[rVV10] WTiS2Te2 (No. 156): computed energy gap = 0.00 eV
[DFT-LDA] BaPbZr2O6 (P4/mmm), -4.5% uniaxial strain along [110]: unit-cell edge length a = 4.091 Å, c-axis length = 8.331 Å, volumetric mass density = 7.437 g/cm^3, mean nearest-neighbor separation = 2.203 Å, smallest first-neighbour distance of zirconium = 2.045 Å, d_max from Zr to its first coordination shell = 2.104 Å